Simulation summary

When Ti5Si3 on top of Si(001), with interfacial Ca is calculated with r2SCAN with HSE06 band edges (remark: this method failed its lab check), the n-type Schottky barrier height is 0.17 eV and the p-type Schottky barrier height is 0.95 eV.
When the tetragonal YVO4(100)/cubic Ar(111) interface is calculated with r2SCAN+rVV10, the work of separation W_sep is 0.12 J m⁻², the smallest cross-interface atomic separation is 3.38 Å and the interface dipole Δ is 0.06 eV.
We ran HSE06 + SOC on a Ge/Si0.6875Ge0.3125 heterostructure, coherently strained to (001)-oriented Si0.5Ge0.5 and found that its conduction-band offset (Si0.6875Ge0.3125 minus Ge) is -0.421 eV, its valence-band offset (Ge minus Si0.6875Ge0.3125) is 0.633 eV, its calculated energy gap of Ge is 0.681 eV and its calculated energy gap of Si0.6875Ge0.3125 is 0.893 eV.
We ran HSE06 + SOC on In0.1875Al0.375Ga0.4375As/GaAs0.875Sb0.125 on In0.1875Al0.8125As(110) and found that its conduction-band offset (GaAs0.875Sb0.125 minus In0.1875Al0.375Ga0.4375As) is -0.258 eV, its valence-band offset (In0.1875Al0.375Ga0.4375As minus GaAs0.875Sb0.125) is -0.364 eV, its calculated energy gap of In0.1875Al0.375Ga0.4375As is 1.519 eV and its calculated energy gap of GaAs0.875Sb0.125 is 0.897 eV.
When an Al0.875Ga0.125N/AlN heterostructure, coherently strained to (10−10)-oriented Al0.8125Ga0.1875N is calculated with HSE06 + SOC, the conduction-band offset (AlN minus Al0.875Ga0.125N) is 0.223 eV, the calculated energy gap of Al0.875Ga0.125N is 5.249 eV and the calculated energy gap of AlN is 5.583 eV.
When IrGa on top of c-BN(110) is calculated with r²SCAN, the interfacial energy per unit area (γ_int) is 3.47 J m⁻².
When the cubic InP(110)/tetragonal AlInP2(100) [zincblende (110)] interface is calculated with r2SCAN+rVV10, the work of separation W_sep is 2.00 J m⁻², the smallest cross-interface atomic separation is 2.36 Å and the interface dipole Δ is -0.18 eV.
We ran r2SCAN+rVV10 on a BiBrTe/GaSe heterobilayer and found that its interlayer binding energy per unit area is 11.59 meV/Å², its interface spacing is 3.612 Å and its interface dipole Δ is 0.022 eV.